First-principles data

- SrCaRu2O6 [I-42m, no. 121], biaxially strained by -2.4% in the (001) plane: r2SCAN (remark: doubtful: the average over energy may be far from the value at the Fermi level itself, and can even change the other way) density of states within about 0.2 eV of the Fermi level 0.254 states/eV per atom
- W4S3Se5 [P3m1, no. 156], biaxially strained by -2% in the (0001) plane: r2SCAN computed smallest direct gap 1.510 eV
- RbAlO2 (rubidium aluminate) [Fd-3m, no. 227]: LDA mean electronic relative permittivity 2.856
- MnAu4 [I4/m]: PBE magnetic moment 0.83 μB per atom; vs observed: saturation moment per atom = 0.83 μB (Ni4Mo type, 0 K, ordered state)